- model native oxide of Cu: Cu2O(100), bridging OH coverage 5.6 per nm², reaction Ru(EtCp)(NC4H4) → C11H12NRu* + H* (by C-H scission; Ru(EtCp)(NC4H4) = (ethylcyclopentadienyl)(pyrrolyl)ruthenium), 1.43 nm² cell: r2SCAN+rVV10 atoms-in-molecules (AIM) charge of the reacting Cu atom at the transition state 0.48 e, atoms-in-molecules (AIM) charge of the reacting O atom at the transition state -1.17 e, atoms-in-molecules (AIM) charge of the reacting C atom at the transition state -0.04 e, atoms-in-molecules (AIM) charge of the reacting H atom at the transition state 0.46 e
- reduced-density amorphous InGaZnO4 (ρ = 5.53 g cm⁻³), Zn atom (bonded to 4 O at 1.94 to 2.07 Å), defect-free, quenched sample 6: r2SCAN (remark: such values missed their lab check; a learned potential made the glass) electric quadrupole interaction constant C_Q(⁶⁷Zn) -21.9 MHz, η (EFG) 0.64
- amorphous Si4O5N2 with one added Li atom, charge +1, Fermi level at mid-gap, mean over cells' lowest sites: HSE06 on r2SCAN geometries (remark: not checked against measurements; a learned potential made the glass) solution energy relative to a free lithium atom -3.03 eV
- N on O's site in amorphous In-Ga-Zn oxide (In:Ga:Zn = 4:2:3), at an O site originally bonded to Zn at 1.90 Å, In at 2.05 Å, In at 2.19 Å: r2SCAN (remark: a learned potential made the glass; not checked against measurements, and a related check on crystals missed; one site in one model; may include the glass's own relaxation) (+/−) thermodynamic transition level above the valence band edge 0.81 eV
- amorphous ternary oxide containing indium and zinc in a mole ratio of 1 to 1, O atom (neighbours Zn at 1.89 Å (which has 3 O), Zn at 1.98 Å (4 O), In at 2.11 Å (6 O); 3.25 Å from the defect) at an O vacancy (charge +1; the missing O was bonded to 1 In and 3 Zn; nearest metals In at 1.7 Å, Zn at 2.2 Å, Zn at 2.4 Å, Zn at 2.9 Å and Zn at 3.3 Å): HSE06 on r2SCAN geometries (remark: a learned potential made the glass; it may ionize in a larger cell; this form is never the stable one in HSE06) atomic s spin population ρs in the PAW sphere 0.005 electrons, p-orbital spin population in the atom's PAW sphere 0.052 electrons
- gas-phase reaction HfCp2Cl2 + Si(O)(OSiH3)2 → Hf(OSiCl(OSiH3)2)Cp2Cl, second reactant: a molecular model of a silanone, which is an Si=O; surface modeled: silica: PBE0-D3(BJ)//ωB97X-D3(BJ) (remark: not checked against measurements) enthalpy change of the reaction at 298 K -291.3 kJ/mol
- the gas-phase dissociation La(OH)2⁺ → La(OH) + OH⁺: ωB97M-V//ωB97X-D3(BJ) (remark: not checked against measurements) dissociation energy at 0 K 13.24 eV
- amorphous Al2O3 MIM capacitor with Ru(0001) electrodes, Al atom (bonded to 4 O at 1.74 to 1.90 Å and 1 Ru at 3.08 Å; 2.4 Å into the amorphous Al2O3 from the electrode's outer plane) in a stack: r2SCAN ΔSCF (remark: atoms' shifts narrowly missed their lab check; one small model of the interface; the stack has a lower, rebuilt form; the shift's zero is unsure by a few tenths of an eV; the frozen core made Al's shifts 12% off in test molecules) EB − ⟨EB⟩ for Al 2p (average taken in amorphous Al2O3, 3–5.5 Å from the metal) -0.78 eV
- the gas-phase reaction GaH2(OEt) → GaH + EtOH: ωB97M(2)//PBE0-D3(BJ) (remark: not checked against measurements) ΔH‡ (298 K), one step 239.4 kJ/mol
- CsCl-type AlRu, Cu replacing Ru: PBEsol (remark: not checked against measurements) principal value of the isotropic elastic dipole tensor, P (positive = expansive) -1.0 eV
- silanol-terminated α-quartz SiO2(0001) slab (geminal SiOH: 9.7 nm⁻²), C atom (bonded to 3 H and Al; one of 2 alike) of intact adsorbed AlMe2(OiPr), coverage 0.70 per nm²: r2SCAN+rVV10 shortest C–H bond 1.09 angstrom, d_max(C–H) 1.10 angstrom, carbon–aluminum bond length 1.95 angstrom, height h above the top non-H atom of the adsorbate-free slab 2.9 angstrom
- CdAu3 [No. 221]: r2SCAN + Boltzmann transport (remark: this method missed its lab check) intrinsic (phonon-limited) resistivity ρ at 295 K 6.22 uOhm cm, intrinsic (phonon-limited) resistivity ρ at 373 K 7.88 uOhm cm, intrinsic (phonon-limited) resistivity ρ at 673 K 14.4 uOhm cm
- gas-phase dissociation In(iPr)3 → In(iPr)2 + iPr: B2GP-PLYP-D3(BJ)//ωB97X-D3(BJ) (remark: not checked against measurements) BDE at 0 K 2.18 eV
- decomposition of adsorbed Ti(CH3C(CH2)CH3)Br3 to adsorbed TiBr3 and CH3C(CH2)CH3 on the aluminum-terminated (110) surface of γ-TiAl: harmonic transition-state theory on rev-vdW-DF2 (remark: this method missed its lab check on barriers; the barrier may be far too high, as the path may not begin at the reactant's lowest pose; no saddle, as the path falls straight to the products) log10(kf/s⁻¹) at 200 °C 10.6, log10(kf/s⁻¹) at 300 °C 11.3, log10(kf/s⁻¹) at 400 °C 11.7, common logarithm of the rate constant of the back reaction in s⁻¹ per site, at 300 °C and unit coverages 8.1
- the gas-phase reaction ZnH2 → ZnH + H: a collision-limit estimate on ωB97M-V//PBE0-D3(BJ) (remark: not checked against measurements) upper limit of log10 k∞ (k∞ in s⁻¹) at 200 °C -20.0, upper limit of log10 k∞ (k∞ in s⁻¹) at 300 °C -13.6, upper limit of log10 k∞ (k∞ in s⁻¹) at 400 °C -9.1
- β-Mn-type Al2Mo3C, r2SCAN structure: HSE06 ρ₀λ figure of merit in the constant-mean-free-path approximation 23.3 ×10⁻¹⁶ Ω m²
- 4H-SiC, S replacing Si, on the quasi-cubic site of Si, net spin 0 μB at charge +2 and 1 μB at charge +1: DD-r2SCAN (remark: the same atoms are lower as another defect) offset ΔQ of the potential energy curve minima for charge states +2 and +1 2.05 amu^½ Å, peak atomic displacement for the +2/+1 charge-state pair 0.40 angstrom
- 8-formula-unit anatase TiO2 supercell with 1 Zr substituted for Ti, (101) film at 0% biaxial strain, space group P-42m: LDA (remark: not checked against measurements) deformation energy vs. the unstressed lattice 0.0 meV per formula unit, average biaxial stress (+ tensile, − compressive) 0.0 GPa
- peroxide state of self-trapped holes (charge +2) in amorphous In-Zn oxide with cation ratio In:Zn = 2:1, on atoms within a few Å of an O site at the top of the valence band, originally bonded to Zn at 1.90 Å, Zn at 2.06 Å, In at 2.19 Å, In at 2.34 Å: HSE06 (remark: a learned potential made the glass; not checked against measurements, and a related check on crystals missed; one site in one model) (2+/0) thermodynamic transition level below the conduction band edge 1.02 eV, (2+/0) thermodynamic transition level above the valence band edge 0.92 eV
- gaseous TeMe(SH), name: methyl(sulfanyl)tellurium: ωB97M-V//ωB97X-D3(BJ) Te 5p character of the orbital vacated on vertical ionization 92 %, H 1s character of the orbital vacated on vertical ionization 4 %, root-mean-square orbital radius r_rms of the electron removed by vertical ionization 1.7 angstrom
- the reaction 5 Al(CH3CH(CH2)CH3)3(g) + 2 Ni(CH2CHCH2)2(g) → Ni2Al3(s) + 2 Al(CH3CH(CH2)CH3)2(CH2CHCH2)(g) + 11 CH3C(CH2)CH3(g) + 2 CH3CCH(g) + 13/2 H2(g): r2SCAN+rVV10//rev-vdW-DF2 (remark: this method missed its lab check, putting depositions too far uphill) reaction energy without zero-point or thermal corrections 7.10 eV, reaction free energy at 200 °C with each gas at 1 bar -4.92 eV, reaction free energy at 300 °C with each gas at 1 bar -7.05 eV, reaction free energy at 400 °C with each gas at 1 bar -9.19 eV
- otherwise passivated Si(001)-(2×1):H surface, reaction AlCl3(g) → AlCl2* + Cl* (dissociative adsorption) at the two atoms of one dimer (bare Si and bare Si), 2.36 nm² cell: HSE06-D3(BJ)//r2SCAN+rVV10 with a ωB97M-V cluster correction (remark: r2SCAN+rVV10 missed its lab check on barriers; the saddle may be that of another motion) ΔE‡ relative to the adsorbed reactants 0.17 eV, barrier height measured from the separated reactants -2.22 eV, Ea,rev 0.02 eV
- Ge_Co in CoAl(110) (Al/Co-terminated, site depth 0.2 Å): rev-vdW-DF2 (remark: this method missed its lab check on pure metals) substitution energy of Ge for Co relative to solid Ge and ferromagnetic bulk Co 0.16 eV, segregation energy relative to the equivalent site 4.1 Å below the surface (negative if this site is favored) -2.54 eV
- C2 on N-precovered Ru(0001) (5.9 N/nm²), 1.02 nm² cell: rev-vdW-DF2 (remark: the layer rearranges into a higher form than its reference, and a lower one may exist) net Bader charge of the adsorbate -0.79 e, Δφ on adsorption 0.11 eV, highest harmonic wavenumber of the adsorbate 1422 cm⁻¹